{"formula": "RaMgAsH", "sg": "P3m1, No. 156", "xc": "r²SCAN+SOC", "electron effective mass m* [m_0]": 0.33}
{"formula": "Ni6SiSb", "sg": "P4/mmm, No. 123", "xc": "MACE-MPA-0 (machine-learned potential)", "heat of formation [eV atom⁻¹]": -0.29}